First-principles data

H-terminated Si(001)-(2×1) under +1.5% biaxial strain, reaction Ge2H6(g) + H* → GeH3* + GeH4(g) (exchange with a surface group; the molecule's Ge atom gives one of its own H atoms to the leaving group, and takes the surface's) at a surface Si atom, 2.44 nm² simulation cell by transition-state theory on RPBE//r²SCAN+rVV10 (remark: not checked against measurements) => log10 of the reaction rate per free site in s⁻¹ from the gas at 1 Torr and 400 °C -9.0, log10 of the reaction rate per free site in s⁻¹ from the gas at 1 Torr and 600 °C -6.1, log10 of the reaction rate per free site in s⁻¹ from the gas at 1 Torr and 800 °C -4.3, log10 of the reaction rate per free site in s⁻¹ from the gas at 1 Torr and 1000 °C -3.0